Simulation summary

* YKS2 in R-3m, (11-20) slab, 4.1 Å thick film: PBEsol ionization energy 5.36 eV